r2SCAN meta-GGA gives AlBa₆Sb₂ (P6̄2m) a site-averaged Al spin moment ms in atom-centred spheres of 0.09 μ_B.
r2SCAN meta-GGA predicts that Co3IrPt4 (Pmma) has a calculated bandgap of 0.00 eV.
r2SCAN meta-GGA predicts that SrCaNi4Ge2 (P-6m2) has an average Sr Bader charge of 1.34 e, an average Ca Bader charge of 1.40 e, an average Ni Bader charge of -0.47 e and an average Ge Bader charge of -0.43 e.
r2SCAN+rVV10 predicts that ZrTeS4 (C2/m) has an effective electron mass in the b direction of 0.21 m_0, an effective electron mass at 9° to the ab-plane normal of 0.81 m_0 and a me* at 9° from a of 2.2 m_0.
r2SCAN meta-GGA predicts that Ta6NbRu5 (Immm) has a second-order elastic constant C11 of 384 GPa, a second-order elastic constant C12 of 205 GPa, a second-order elastic constant C13 of 203 GPa, a second-order elastic constant C22 of 325 GPa, a second-order elastic constant C23 of 203 GPa and a second-order elastic constant C33 of 384 GPa.
r2SCAN+rVV10 gives C5H12N8O8 (I-4) a K/G of 1.80, a longitudinal speed of sound of 4.31 km/s, a transverse speed of sound of 2.43 km/s, a mean sound speed of 2.71 km/s, a Debye temperature θD of 398 K and a minimal lattice thermal conductivity (k_min) of 1.2 W/mK.
r2SCAN meta-GGA gives InPt₂Sc₂ (Immm) a B0 of 129 GPa.
r2SCAN+U gives CeZrMoO6 (P42nm) a ΔHf of -3.09 eV atom⁻¹.